Simulation summary

Calculations on cubic rubidium hexafluorosilicate (+1% [001] uniaxial strain, lateral dimensions fixed) with GGA-PBE yield a total (electronic + ionic) dielectric constant of 6.1.
Calculations on tetragonal cesium perrhenate [I4₁/amd, tetragonal] with GGA-PBEsol yield a total (electronic + ionic) dielectric constant of 6.6.